Calculated properties

Calculations on a (10-10) slab of AgLa3SiS7 (P63) (S termination above S and La, from the bulk band edges) with HSE06 yield an ionization energy of 6.27 eV.